Relaxed structures from a DFT study of Co on Ga's site in GaAlAs2 (P-4m2)

They can include metastable forms and reference structures, such as a clean host or a free molecule. Learned potentials proposed many of the starting structures, and made any amorphous part.

A periodic cell (Al12As24CoGa11, charge -2, net moment 2 μB), relaxed in DD-RSH-CAM with forces of up to 0.13 eV/Å left:
48
Lattice="-4.0142 -8.0284 -5.6691 4.0142 -8.0284 5.6691 -8.0284 4.0142 5.6691" pbc="T T T"
Al -5.946 -5.992 -2.861
Al -2.044 -10.073 -2.839
Al -2.044 -5.981 -2.838
As -6.018 -8.023 -1.45
As -2.001 -8.027 -1.461
As -1.982 -12.073 -1.426
As -6.014 -4.004 -1.421
As -1.967 -3.986 -1.421
Ga -8.022 -8.023 -0.004
Ga -4.004 -8.026 -0.022
Ga -0.013 -8.027 -0.013
Ga -8.069 -4.008 -0.048
Ga -3.99 -3.988 -0.015
Ga -0.008 -12.114 0.064
Ga 0.012 -3.952 0.06
As 0.032 -14.131 1.406
As -4.006 -10.032 1.412
As -0.008 -10.041 1.392
As -8.035 -6.013 1.429
As -4.012 -6.011 1.415
As -0.012 -6.018 1.402
As -8.037 -2.011 1.433
As -3.99 -1.999 1.44
As 0.029 -1.94 1.409
Al -1.996 -10.037 2.827
Al 1.976 -10.008 2.831
Al 1.982 -6.054 2.83
Al -6.025 -6.035 2.831
Al -2.004 -6.026 2.834
Al -6.016 -1.989 2.827
Al -1.933 -2.026 2.818
Al -5.997 -10.096 2.859
As -6.048 -8.045 4.234
As -2.034 -8.033 4.243
As 1.98 -8.031 4.198
As -6.016 -4.013 4.229
As -6.024 0.016 4.234
As -6.087 -12.042 4.291
As -2.017 -4.024 4.252
Ga 0.018 -8.033 5.628
Co 3.91 -8.037 5.618
Ga -4.043 -8.03 5.674
Ga -4.019 -4.025 5.693
Ga 0.019 -4.032 5.665
As -4.008 -6.034 7.121
As 0.028 -6.038 7.093
As -4.007 -2.002 7.104
Al -1.966 -5.961 8.527

A periodic cell (Al12As24CoGa11, charge -2, net moment 2 μB), relaxed in DD-RSH-CAM:
48
Lattice="-4.0142 -8.0284 -5.6691 4.0142 -8.0284 5.6691 -8.0284 4.0142 5.6691" pbc="T T T"
Al -2.028 -10.051 -2.833
Al -5.997 -6.014 -2.84
Al -2.029 -5.999 -2.831
As -2.008 -8.024 -1.455
As -1.994 -12.067 -1.439
As -6.006 -8.025 -1.442
As -6.026 -4.004 -1.426
As -1.981 -3.991 -1.433
Ga 0.007 -12.07 0.025
Ga -8 -8.027 0.015
Ga -3.995 -8.019 0.004
Ga -0.018 -8.029 -0.005
Ga -8.056 -4.003 -0.015
Ga -4.004 -3.996 -0.008
Ga 0.019 -3.99 0.029
Co -0.004 -0.001 0.005
As 0.002 -14.05 1.441
As -4.011 -10.038 1.398
As -0.012 -10.033 1.4
As -8.039 -6.004 1.425
As -4.02 -6.005 1.414
As -0.013 -6.028 1.403
As -8.042 -2.016 1.433
As -4.011 -2.006 1.429
As 0.001 -2.01 1.442
Al -6.003 -10.059 2.827
Al -2.008 -10.026 2.827
Al 1.984 -10.005 2.829
Al 1.986 -6.06 2.828
Al -6.025 -6.03 2.83
Al -2.011 -6.036 2.83
Al -6.021 -1.995 2.831
Al -1.983 -2.01 2.833
As -6.018 -12.042 4.218
As -6.018 -8.041 4.229
As -2.008 -8.033 4.237
As 2 -8.034 4.225
As -6.034 -4.014 4.225
As -2.032 -4.025 4.237
As -6.006 0.011 4.234
Ga -4.006 -8.03 5.684
Ga 0.027 -8.037 5.655
Ga -4.038 -4.027 5.682
Ga -0.001 -4.03 5.66
As -4.019 -6.022 7.105
As 0.011 -6.035 7.08
As -4.018 -2.02 7.094
Al -1.983 -6 8.499

A periodic cell (Al12As24CoGa11, charge -4), relaxed in DD-RSH-CAM with forces of up to 0.14 eV/Å left:
48
Lattice="-4.0142 -8.0284 -5.6691 4.0142 -8.0284 5.6691 -8.0284 4.0142 5.6691" pbc="T T T"
Co -3.983 -8.03 -5.601
Al -2.061 -10.05 -2.86
Al -5.986 -6.009 -2.866
Al -2.064 -6.003 -2.85
As -1.995 -12.07 -1.455
As -5.977 -8.021 -1.461
As -2.005 -8.027 -1.469
As -6.057 -3.995 -1.441
As -1.974 -3.987 -1.442
Ga 0.015 -12.077 0.041
Ga -7.947 -8.028 0.039
Ga -3.964 -8.02 0.023
Ga -0.033 -8.029 0.014
Ga -8.115 -4.003 -0.039
Ga -4.017 -3.987 -0.037
As -0.01 -14.064 1.411
As -4.03 -10.053 1.393
As -0.01 -10.03 1.407
As -8.055 -5.982 1.42
As -4.036 -5.984 1.405
As -0.008 -6.032 1.414
As -8.059 -2.04 1.435
As -4.014 -2.011 1.416
As -0.004 -1.999 1.399
Al -2.015 -10.003 2.813
Al -2.018 -6.055 2.817
Al -6.036 -6.035 2.824
Al -6.024 -1.991 2.822
Al -1.961 -2.001 2.802
Al -6.004 -10.087 2.854
Al 1.984 -9.955 2.856
Al 1.989 -6.116 2.859
As -6.098 -12.051 4.249
As -6 -8.041 4.234
As -1.995 -8.031 4.241
As -6.049 -4.015 4.219
As -2.068 -4.023 4.213
As -5.982 0.011 4.238
As 2.108 -8.04 4.297
Ga 0.089 -8.036 5.639
Ga -0.02 -4.034 5.634
Ga -3.968 -8.032 5.717
Ga -4.066 -4.026 5.695
Ga -7.989 0.023 5.713
As -4.027 -6.008 7.115
As 0.003 -6.029 7.063
As -4.023 -2.033 7.108
Al -1.976 -5.979 8.512

A periodic cell (Al12As24CoGa11, charge -4, net moment 2 μB), relaxed in DD-RSH-CAM:
48
Lattice="-4.0142 -8.0284 -5.6691 4.0142 -8.0284 5.6691 -8.0284 4.0142 5.6691" pbc="T T T"
Al -2.025 -10.046 -2.836
Al -6.001 -6.011 -2.849
Al -2.024 -6.007 -2.831
As -1.987 -12.07 -1.453
As -6 -8.022 -1.45
As -2 -8.027 -1.447
As -6.024 -3.996 -1.444
As -1.971 -3.986 -1.449
Ga -7.973 -8.027 0.045
Ga -3.986 -8.02 0.027
Ga -0.009 -8.03 0.025
Ga -8.04 -4.009 0.003
Ga -3.993 -3.991 -0.009
As 0.002 -14.064 1.442
As -4.028 -10.054 1.385
As -0.031 -10.045 1.404
As -8.045 -5.999 1.429
As -4.036 -5.996 1.402
As -0.033 -6.018 1.407
As -8.044 -2.033 1.44
As -4.021 -2.008 1.42
As -0.003 -1.994 1.442
Al -6.002 -10.056 2.826
Al -2.023 -10.02 2.813
Al 1.978 -9.997 2.818
Al 1.978 -6.064 2.817
Al -6.023 -6.031 2.823
Al -2.026 -6.045 2.819
Al -6.016 -1.996 2.828
Al -1.989 -2.006 2.828
As -6.014 -12.042 4.224
As -6.001 -8.037 4.226
As -2.022 -8.034 4.231
As 1.984 -8.032 4.218
As -6.04 -4.015 4.217
As -2.036 -4.032 4.215
As -5.99 0.008 4.233
Ga -8.001 -8.064 5.705
Ga -3.987 -8.033 5.725
Ga 0.018 -8.036 5.673
Co 4.007 -8.029 5.667
Ga -4.036 -4.021 5.688
Ga 0.006 -4.035 5.655
Ga -7.986 0.031 5.71
As -4.029 -6.004 7.109
As -0.001 -6.026 7.071
As -4.029 -2.028 7.1
Al -1.983 -6.004 8.499

A periodic cell (Al12As24CoGa11, charge -3, net moment 1 μB), relaxed in DD-RSH-CAM:
48
Lattice="-4.0142 -8.0284 -5.6691 4.0142 -8.0284 5.6691 -8.0284 4.0142 5.6691" pbc="T T T"
Al -5.949 -5.998 -2.864
Al -2.042 -10.066 -2.84
Al -2.045 -5.983 -2.836
As -6.023 -8.02 -1.456
As -2.011 -8.023 -1.457
As -1.971 -12.071 -1.443
As -5.999 -4 -1.426
As -1.952 -3.985 -1.431
Ga -3.974 -12.067 0.002
Ga -8.003 -8.027 0.025
Ga -4.015 -8.02 -0.01
Ga -0.031 -8.031 0
Ga -8.059 -4.001 -0.046
Ga -3.965 -3.991 -0.004
Ga 0.007 -12.121 0.071
Ga 0.03 -3.941 0.075
As 0.032 -14.134 1.412
As -4.019 -10.024 1.4
As -0.006 -10.05 1.39
As -8.039 -5.999 1.425
As -4.016 -6.022 1.417
As -0.013 -6.015 1.394
As -8.036 -2.022 1.444
As -3.997 -1.983 1.422
As 0.022 -1.931 1.422
Al -2.002 -10.027 2.816
Al 1.977 -10.009 2.829
Al 1.973 -6.059 2.832
Al -6.027 -6.047 2.831
Al -2.003 -6.041 2.833
Al -6.008 -1.975 2.829
Al -1.947 -2.017 2.816
Al -5.997 -10.081 2.856
As -6.036 -8.044 4.239
As -2.048 -8.04 4.24
As 1.955 -8.037 4.195
As -6.035 -4.012 4.225
As -2.008 -4.025 4.244
As -6.011 0.016 4.246
As -6.07 -12.043 4.27
Ga 0 -8.029 5.633
Co 3.913 -8.038 5.585
Ga -4.031 -8.035 5.703
Ga -4.026 -4.023 5.685
As 0.019 -6.052 7.093
As -4.015 -6.022 7.115
As -4.019 -2.016 7.109
Al -1.971 -5.977 8.525

A periodic cell (Al12As24CoGa11, charge -3, net moment 1 μB), relaxed in DD-RSH-CAM:
48
Lattice="-4.0142 -8.0284 -5.6691 4.0142 -8.0284 5.6691 -8.0284 4.0142 5.6691" pbc="T T T"
Al -2.025 -10.056 -2.841
Al -5.994 -5.999 -2.845
Al -2.025 -5.996 -2.838
As -6.02 -8.024 -1.45
As -2.006 -8.025 -1.459
As -1.992 -12.065 -1.442
As -6.006 -3.998 -1.428
As -1.98 -3.992 -1.437
Ga -3.993 -12.061 0.008
Ga 0.002 -12.075 0.04
Ga -8.015 -8.028 0.02
Ga -4.005 -8.021 0.002
Ga -0.003 -8.03 0.002
Ga -8.018 -4.007 0.004
Ga -3.984 -3.996 0.013
Ga 0.016 -3.985 0.042
As 0.003 -14.064 1.437
As -4.021 -10.036 1.394
As -0.025 -10.038 1.405
As -8.04 -6.016 1.429
As -4.025 -6.015 1.413
As -0.027 -6.023 1.405
As -8.038 -2.014 1.441
As -4.012 -1.992 1.424
As 0 -1.996 1.438
Al -6.001 -10.059 2.829
Al -2.018 -10.038 2.82
Al 1.982 -10.015 2.82
Al -6.02 -6.027 2.825
Al -2.017 -6.027 2.827
Al 1.98 -6.048 2.819
Al -6.011 -1.999 2.827
Al -1.981 -2.02 2.828
As -5.998 -12.041 4.23
As -6.03 -8.036 4.227
As -2.037 -8.034 4.229
As 1.986 -8.034 4.208
As -6.02 -4.015 4.225
As -2.011 -4.029 4.233
As -6.017 0.006 4.232
Ga 0.006 -8.033 5.648
Ga -4.028 -8.032 5.698
Ga -4.005 -4.022 5.689
As -4.022 -6.021 7.108
As 0.006 -6.041 7.081
As -4.024 -2.013 7.1
Al -1.981 -5.999 8.502
Co -4.022 -4.016 11.322

A periodic cell (Al12As24CoGa11, net moment 4 μB), relaxed in DD-RSH-CAM:
48
Lattice="-4.0142 -8.0284 -5.6691 4.0142 -8.0284 5.6691 -8.0284 4.0142 5.6691" pbc="T T T"
Al -2.021 -10.058 -2.84
Al -5.996 -6.002 -2.848
Al -2.021 -5.99 -2.838
As -2.007 -12.065 -1.426
As -6.015 -8.026 -1.436
As -2.002 -8.024 -1.446
As -6.014 -4.003 -1.42
As -1.999 -3.99 -1.418
Ga -0.007 -12.06 0.006
Ga -4.003 -8.021 -0.024
Co -12.037 -4.014 0
Ga -8.038 -4.006 -0.036
Ga -4.004 -4.005 -0.008
Ga 0 -3.996 0.013
As -4.012 -10.026 1.412
As -0.004 -10.039 1.412
As -8.038 -6.019 1.419
As -4.022 -6.021 1.433
As -0.005 -6.024 1.417
As -8.034 -2.007 1.434
As -4.009 -2.001 1.435
As 0.011 -14.026 1.451
As 0.005 -2.03 1.455
Al -6.002 -10.059 2.829
Al -2.007 -10.033 2.817
Al 1.989 -10.01 2.826
Al 1.989 -6.053 2.83
Al -6.035 -6.029 2.826
Al -2.007 -6.028 2.825
Al -6.02 -1.995 2.826
Al -1.987 -2.024 2.828
As -6.007 -12.045 4.225
As -6.029 -8.038 4.241
As -2.024 -8.034 4.244
As 1.999 -8.036 4.232
As -6.024 -4.014 4.235
As -6.021 0.01 4.25
As -2.017 -4.027 4.25
Ga 0.012 -8.032 5.626
Ga -4.025 -8.026 5.664
Ga -8.035 -4.015 5.655
Ga -4.02 -4.019 5.668
Ga 0.003 -4.024 5.659
Ga -4.005 -0.01 5.659
As -4.016 -6.023 7.11
As 0.013 -6.038 7.092
As -4.016 -2.016 7.11
Al -1.984 -6.002 8.495

A periodic cell (Al12As24CoGa11, charge +2), relaxed in HSE06:
48
Lattice="-4.0142 -8.0284 -5.6691 4.0142 -8.0284 5.6691 -8.0284 4.0142 5.6691" pbc="T T T"
Co -4.004 -8.029 -5.586
Al -6.053 -6.053 -2.851
As -2.05 -4.039 -1.456
As -2.03 -12.021 -1.427
As -6.011 -8.036 -1.425
As -2.022 -8.04 -1.409
As -6.054 -4.032 -1.443
Ga -4.031 -12.015 0.006
Ga -4.026 -8.033 0.022
Ga -8.057 -4.035 0.028
Ga -4.046 -4.032 -0.007
As -0.025 -14.116 1.309
As -0.009 -1.958 1.292
As -8.021 -6.04 1.422
As -4.004 -6.023 1.422
As -8.023 -2.005 1.407
As -4.019 -2.021 1.409
As -4.035 -10.045 1.46
As 0.021 -10.026 1.469
As 0.032 -6.033 1.457
Al -6.066 -10.021 2.848
Al -2.012 -10.04 2.842
Al -10.035 -5.988 2.794
Al -6.006 -6.012 2.823
Al -1.998 -6.014 2.83
Al -10.032 -2.061 2.789
Al -6.022 -2.026 2.817
Al -2.019 -1.979 2.802
As -5.99 -8.021 4.242
As -1.952 -8.025 4.236
As -6.018 -4.016 4.237
As -1.983 -3.993 4.208
As -6.017 -0.012 4.226
As -6.207 -12.038 4.372
As 2.193 -8.021 4.395
Ga -8.013 -7.973 5.6
Ga -8.016 -4.015 5.65
Ga -3.998 -3.999 5.631
Ga -8.038 -0.061 5.587
Ga -3.971 -8.031 5.656
Ga 0.021 -8.018 5.727
Ga -4.014 0.003 5.652
As -4.009 -6.005 7.056
As -0.038 -5.981 7.114
As -4.007 -2.011 7.067
Al -5.963 -6.029 8.513
Al -2.067 -6.029 8.517
Al -5.961 -1.987 8.517

A periodic cell (Al12As24CoGa11, charge +1, atomic moments summing to 1.4 μB), relaxed in HSE06:
48
Lattice="-4.0142 -8.0284 -5.6691 4.0142 -8.0284 5.6691 -8.0284 4.0142 5.6691" pbc="T T T"
Al -6.031 -6.045 -2.866
As -2.024 -12.039 -1.421
As -6.019 -8.038 -1.432
As -2.015 -8.036 -1.428
As -6.004 -4.025 -1.448
As -2.005 -4.021 -1.446
Ga -4.02 -8.022 -0.005
Ga -8.004 -4.033 -0.016
Ga -4.006 -4.024 -0.023
Co -0.003 -0.005 0
As 0.005 -14.065 1.385
As -4.029 -10.033 1.431
As -0.002 -10.026 1.44
As -8.007 -6.034 1.421
As -4.01 -6.017 1.415
As 0.004 -6.024 1.423
As -8.008 -2.015 1.413
As -4.015 -2.009 1.389
As 0.012 -2.005 1.382
Al -2.019 -10.03 2.833
Al -10.031 -6.015 2.805
Al -6.007 -6.019 2.835
Al -2.009 -6.017 2.825
Al 2.003 -6.028 2.848
Al -10.026 -2.03 2.801
Al -6.004 -2.018 2.82
Al -2.008 -1.994 2.795
Al -6.03 -10.041 2.866
Al 2.008 -10.014 2.851
As -2.03 -8.022 4.25
As -6.014 -4.013 4.245
As -2.009 -4.004 4.224
As -6.002 -0.016 4.241
As -6.035 -12.042 4.32
As -6.019 -8.023 4.259
As 2.03 -8.015 4.314
Ga -8.036 -8.012 5.646
Ga -0.021 -8.022 5.646
Ga -8.026 -4.014 5.647
Ga -8.02 -0.01 5.63
Ga -4.019 -8.022 5.686
Ga -4.008 -4.006 5.667
Ga -0.021 -3.995 5.665
Ga -4.004 -0.014 5.677
As -4.016 -6.005 7.107
As -0.025 -6.006 7.091
As -4.013 -2.022 7.111
Al -2.025 -6.014 8.531

A periodic cell (Al12As24CoGa11, atomic moments summing to 2 μB), relaxed in HSE06 with forces of up to 0.18 eV/Å left:
48
Lattice="-4.0142 -8.0284 -5.6691 4.0142 -8.0284 5.6691 -8.0284 4.0142 5.6691" pbc="T T T"
Al -2.013 -10.039 -2.838
Al -6.019 -6.021 -2.838
As -2.008 -12.062 -1.431
As -6.034 -8.028 -1.42
As -2.005 -8.028 -1.425
As -6.017 -4.008 -1.425
As -2.008 -3.995 -1.428
Ga -4.018 -8.023 -0.009
Ga -8.043 -4.018 -0.029
Ga -4.013 -4.003 -0.002
As -0.002 -14.105 1.431
As 0.004 -10.052 1.415
As -4.012 -10.034 1.41
As -8.031 -6.017 1.425
As -4.014 -6.019 1.418
As 0 -6.01 1.417
As -8.028 -2.011 1.42
As -4.013 -1.994 1.42
As 0 -1.95 1.428
Al -6.011 -10.068 2.832
Al -2.007 -10.04 2.821
Al -6.022 -6.023 2.827
Al -2.007 -6.022 2.828
Al 2.005 -6.05 2.832
Al -10.037 -2.004 2.827
Al -6.021 -2.004 2.825
Al -2 -2.007 2.833
As -6.02 -8.042 4.231
As -2.013 -8.034 4.236
As -6.019 -4.014 4.24
As -2.008 -4.021 4.245
As -6.021 0.011 4.237
As -6.062 -12.042 4.281
As 2.047 -8.029 4.277
Ga -8.025 -8.07 5.649
Ga 0.014 -8.027 5.633
Ga -4.016 -8.034 5.663
Ga -8.028 -4.014 5.655
Ga -4.012 -4.016 5.67
Ga 0.004 -4.019 5.666
Ga -8.026 0.038 5.655
Ga -4.021 0 5.677
As -4.01 -6.028 7.091
As 0 -6.028 7.086
As -4.013 -2.012 7.094
Al -6.019 -5.996 8.497
Al -1.998 -5.993 8.502
Co -4.014 -4.013 11.335

A periodic cell (Al12As24CoGa11, charge -1, atomic moments summing to 2.6 μB), relaxed in HSE06:
48
Lattice="-4.0142 -8.0284 -5.6691 4.0142 -8.0284 5.6691 -8.0284 4.0142 5.6691" pbc="T T T"
Co -4.011 -8.028 -5.663
Al -5.993 -6.005 -2.851
Al -2.033 -10.053 -2.844
Al -2.033 -6.001 -2.845
As -2 -12.056 -1.43
As -6.026 -8.027 -1.442
As -2.004 -8.026 -1.444
As -6.022 -4.009 -1.424
As -1.995 -4.003 -1.426
Ga -0.004 -12.07 0.021
Ga -4.013 -8.024 -0.019
Ga -0.008 -8.028 -0.004
Ga -8.05 -4.013 -0.026
Ga -4.007 -3.999 -0.008
Ga 0.003 -3.989 0.021
As 0.005 -14.079 1.407
As -4.011 -10.03 1.409
As 0.003 -10.039 1.41
As -8.035 -6.019 1.42
As -4.013 -6.017 1.412
As 0 -6.02 1.413
As -8.036 -2.01 1.422
As -4.008 -1.997 1.421
As 0.004 -1.981 1.406
Al -6.01 -10.064 2.841
Al -2.002 -10.036 2.826
Al 1.996 -10.009 2.847
Al 1.998 -6.053 2.846
Al -6.024 -6.027 2.829
Al -2.005 -6.026 2.832
Al -6.021 -2.002 2.827
Al -1.978 -2.02 2.821
As -6.032 -8.037 4.236
As -2.016 -8.034 4.242
As -6.022 -4.015 4.238
As -2.014 -4.021 4.247
As -6.024 0.005 4.236
As -6.052 -12.043 4.259
As 2.045 -8.032 4.261
Ga 0.025 -8.027 5.635
Ga -4.024 -8.031 5.67
Ga -4.017 -4.022 5.681
Ga 0.007 -4.022 5.666
Ga -4.014 -0.001 5.665
As -4.016 -6.03 7.101
As 0.008 -6.031 7.086
As -4.016 -2.007 7.094
Al -1.992 -5.994 8.51

A periodic cell (Al12As24CoGa11, charge -2, atomic moments summing to 1.9 μB), relaxed in HSE06 with forces of up to 0.11 eV/Å left:
48
Lattice="-4.0142 -8.0284 -5.6691 4.0142 -8.0284 5.6691 -8.0284 4.0142 5.6691" pbc="T T T"
Al -5.942 -5.999 -2.87
Al -2.041 -10.068 -2.842
Al -2.046 -5.987 -2.841
As -2 -8.027 -1.452
As -1.988 -12.072 -1.423
As -6.019 -8.023 -1.447
As -6.015 -4.01 -1.423
As -1.974 -3.988 -1.42
Ga -8.072 -4.005 -0.051
Ga -8.019 -8.028 0
Ga -4.007 -8.024 -0.021
Ga -0.013 -8.029 -0.007
Ga -3.995 -3.989 -0.016
Ga -0.008 -12.118 0.057
Ga 0.008 -3.944 0.055
As 0.038 -14.148 1.385
As -4.011 -10.03 1.409
As -0.005 -10.048 1.391
As -8.034 -6.011 1.419
As -4.011 -6.011 1.414
As -0.009 -6.011 1.395
As -8.035 -2.013 1.432
As -3.991 -1.995 1.429
As 0.036 -1.921 1.394
Al -1.997 -10.039 2.826
Al 1.98 -10.005 2.835
Al 1.982 -6.057 2.834
Al -6.028 -6.036 2.831
Al -2.001 -6.026 2.833
Al -6.013 -1.989 2.827
Al -1.931 -2.02 2.809
Al -6.002 -10.101 2.869
As -6.042 -8.046 4.24
As -2.031 -8.034 4.246
As 1.997 -8.031 4.212
As -6.019 -4.013 4.234
As -6.021 0.016 4.242
As -6.11 -12.043 4.317
As -2.014 -4.019 4.25
Ga 0.023 -8.026 5.626
Co 3.909 -8.037 5.623
Ga -4.037 -8.033 5.677
Ga -4.016 -4.024 5.689
Ga 0.016 -4.032 5.668
As -4.007 -6.031 7.113
As 0.022 -6.036 7.095
As -4.008 -2.008 7.103
Al -1.974 -5.958 8.537

A periodic cell (Al12As24CoGa11, charge -4), relaxed in HSE06:
48
Lattice="-4.0142 -8.0284 -5.6691 4.0142 -8.0284 5.6691 -8.0284 4.0142 5.6691" pbc="T T T"
Al -2.1 -10.074 -2.879
Al -5.91 -6.001 -2.924
Al -2.103 -5.981 -2.864
As -6.016 -8.016 -1.475
As -2.011 -8.028 -1.475
As -6.001 -4.003 -1.455
As -1.999 -12.083 -1.438
As -1.96 -3.983 -1.425
Ga -8.086 -3.988 -0.09
Ga -8.014 -8.029 -0.004
Ga -4.01 -8.026 -0.026
Ga -0.028 -8.026 -0.012
Co -12.02 -4.024 -0.011
Ga -3.989 -3.969 -0.035
Ga -0.044 -12.127 0.112
Ga 0.004 -3.941 0.108
As 0.031 -14.239 1.298
As 0.023 -1.836 1.3
As -4.031 -10.039 1.407
As 0.004 -10.017 1.408
As -8.056 -5.999 1.414
As -4.026 -5.998 1.402
As 0.001 -6.042 1.424
As -8.059 -2.015 1.441
As -3.99 -1.986 1.42
Al -2.005 -10.021 2.817
Al -6.046 -6.046 2.829
Al -2.015 -6.045 2.833
Al -6.017 -1.973 2.819
Al -1.9 -2.009 2.764
Al -6.018 -10.12 2.898
Al 1.982 -9.943 2.899
Al 1.988 -6.14 2.902
As -6.024 -4.01 4.226
As -2.024 -4.02 4.226
As -6.074 -8.045 4.256
As -2.041 -8.037 4.254
As -6.031 0.021 4.251
As -6.177 -12.042 4.365
As 2.216 -8.047 4.364
Ga 0.103 -8.028 5.571
Ga -4.053 -8.03 5.681
Ga -4.015 -4.034 5.696
Ga 0.008 -4.05 5.66
As -4.022 -6.033 7.135
As 0.018 -6.05 7.09
As -4.021 -2.01 7.114
Al -1.975 -5.93 8.557

A periodic cell (Al12As24CoGa11, charge -3, atomic moments summing to 1.6 μB), relaxed in HSE06:
48
Lattice="-4.0142 -8.0284 -5.6691 4.0142 -8.0284 5.6691 -8.0284 4.0142 5.6691" pbc="T T T"
Al -5.952 -6.01 -2.872
Al -2.044 -10.059 -2.845
Al -2.046 -5.992 -2.844
As -1.973 -12.067 -1.439
As -6.018 -8.021 -1.447
As -2.012 -8.024 -1.45
As -6.007 -4.004 -1.428
As -1.953 -3.99 -1.433
Ga -3.984 -12.062 -0.004
Ga -7.996 -8.029 0.032
Ga -4.012 -8.02 -0.002
Ga -0.03 -8.03 0
Ga -8.067 -4.006 -0.049
Ga -3.974 -3.987 -0.013
Ga 0.01 -12.122 0.066
Ga 0.029 -3.94 0.071
As 0.03 -14.153 1.391
As -4.023 -10.031 1.397
As -0.008 -10.046 1.386
As -8.032 -5.997 1.424
As -4.019 -6.014 1.405
As -0.014 -6.017 1.391
As -8.029 -2.032 1.438
As -4 -1.986 1.412
As 0.026 -1.912 1.398
Al -2.005 -10.026 2.815
Al 1.977 -10.005 2.83
Al 1.974 -6.06 2.833
Al -6.022 -6.047 2.834
Al -2.008 -6.042 2.83
Al -6.006 -1.978 2.833
Al -1.944 -2.005 2.805
Al -6 -10.088 2.867
As -6.025 -8.045 4.249
As -2.038 -8.039 4.244
As 1.967 -8.034 4.209
As -6.033 -4.012 4.233
As -2.013 -4.021 4.238
As -6.097 -12.043 4.301
As -6.005 0.014 4.256
Ga 0.007 -8.025 5.641
Co 3.907 -8.035 5.589
Ga -4.017 -8.037 5.709
Ga -4.025 -4.025 5.685
As -4.01 -6.017 7.115
As 0.013 -6.041 7.084
As -4.015 -2.023 7.106
Al -1.971 -5.972 8.538

A periodic cell (Al12As24CoGa11, atomic moments summing to 3.3 μB), relaxed in HSE06 with forces of up to 0.11 eV/Å left:
48
Lattice="-4.0142 -8.0284 -5.6691 4.0142 -8.0284 5.6691 -8.0284 4.0142 5.6691" pbc="T T T"
Co -4.006 -8.028 -5.655
Al -6.021 -6.027 -2.851
As -2.008 -12.039 -1.429
As -6.023 -8.031 -1.435
As -2.013 -8.031 -1.436
As -6.014 -4.021 -1.435
As -2.004 -4.018 -1.437
Ga -4.018 -8.029 -0.003
Ga -8.028 -4.024 -0.015
Ga -4.009 -4.012 -0.008
As -0.004 -14.069 1.384
As -4.017 -10.037 1.426
As 0.008 -10.028 1.429
As -8.022 -6.025 1.419
As -4.008 -6.02 1.414
As 0.009 -6.026 1.424
As -8.025 -2.014 1.412
As -4.018 -2.002 1.409
As -0.003 -1.99 1.381
Al -6.026 -10.044 2.848
Al -2.004 -10.037 2.834
Al 2.017 -10.023 2.848
Al -10.044 -6.02 2.815
Al -6.015 -6.021 2.829
Al -2.002 -6.023 2.831
Al 2.016 -6.029 2.846
Al -10.04 -2.013 2.814
Al -6.021 -2.014 2.825
Al -2.005 -2.004 2.816
As -6.022 -8.026 4.24
As -2.016 -8.03 4.242
As -6.024 -4.016 4.238
As -2.006 -4.01 4.233
As -6.019 -0.009 4.233
As -6.054 -12.042 4.286
As 2.045 -8.024 4.293
Ga -8.027 -8.022 5.668
Ga -4.019 -8.028 5.672
Ga -0.002 -8.023 5.657
Ga -8.031 -4.014 5.662
Ga -4.014 -4.014 5.665
Ga -0.002 -4.01 5.666
Ga -8.025 -0.004 5.663
Ga -4.016 -0.003 5.667
As -4.013 -6.018 7.091
As -0.014 -6.014 7.093
As -4.011 -2.012 7.09
Al -2.017 -6.014 8.518

A periodic cell (Al12As24CoGa11, charge +2), relaxed in DD-RSH-CAM:
48
Lattice="-4.0142 -8.0284 -5.6691 4.0142 -8.0284 5.6691 -8.0284 4.0142 5.6691" pbc="T T T"
Co -3.979 -8.04 -5.615
Al -6.046 -6.035 -2.864
As -2.017 -4.048 -1.453
As -2.016 -12.016 -1.423
As -6.022 -8.038 -1.436
As -2.018 -8.032 -1.445
As -6.013 -4.028 -1.44
Ga -4.017 -8.033 -0.015
Ga -8.023 -4.024 -0.019
Ga -4.013 -4.018 -0.015
As -0.061 -14.058 1.327
As -4.002 -10.032 1.44
As -8.028 -6.032 1.422
As -4.013 -6.026 1.418
As -8.025 -2.015 1.417
As -4.024 -2.013 1.416
As -0.045 -2.033 1.35
As 0.038 -10.008 1.474
As 0.025 -6.045 1.464
Al -6.007 -10.037 2.839
Al -1.99 -10.042 2.824
Al -10.055 -6.003 2.77
Al -6.016 -6.015 2.812
Al -2.008 -6.018 2.812
Al -10.064 -2.04 2.752
Al -6.022 -2.005 2.815
Al -2.022 -2.003 2.802
As -6.016 -8.015 4.245
As -2.002 -8.027 4.235
As -6.022 -4.014 4.233
As -2.004 -4.016 4.234
As -6.021 -0.01 4.24
As -6.074 -12.017 4.31
As 2.103 -8.01 4.397
Ga -8.03 -7.993 5.648
Ga -8.026 -4.015 5.649
Ga -8.031 -0.04 5.639
Ga -4.009 -8.024 5.665
Ga -0.006 -8.016 5.667
Ga -4.016 -4.009 5.656
Ga -0.005 -4.009 5.663
Ga -4.016 -0.005 5.656
As -4.008 -6.011 7.108
As -0.039 -6.009 7.124
As -3.998 -2.013 7.113
Al -5.971 -6.007 8.543
Al -2.035 -5.997 8.535
Al -5.98 -2.005 8.527
